Calculated properties

amorphous Al2O3 surface with an F coverage of 7.2 nm⁻², ligand transfer F* + HCl → Cl* + HF, which hands Cl to a top Al atom (originally bonded to 2 O and 2 F), 1.11 nm² slab cell; ωB97M-V//r²SCAN+rVV10 (remark: not checked against measurements; one patch of a glass that a learned potential made; the surface is metastable, as it has a lower form); E_ads before reaction (negative = bound): -0.58 eV; ΔE_r from isolated reactants to desorbed products: 0.21 eV; reaction energy from the separated reactants to the adsorbed products, before desorption: -0.24 eV; energy of the desorbed gaseous product relative to its adsorbed state: 0.45 eV
Ge(111):H, reaction Si2H6(g) + H* → SiH3* + SiH4(g) (exchange with a surface group; the molecule's Si atom gives one of its own H atoms to the leaving group, and takes the surface's) at a surface Ge atom, in-plane supercell area 1.25 nm²; ωB97M-V//r²SCAN+rVV10 with a CCSD(T) cluster correction (remark: not checked against measurements); E_ads before reaction (negative = bound): -0.28 eV; reaction energy after desorption of the gaseous product, relative to the separated reactants: -0.50 eV; reaction energy from separated reactants to adsorbed products, before desorption: -0.69 eV; energy needed to release the adsorbed product into the gas phase: 0.19 eV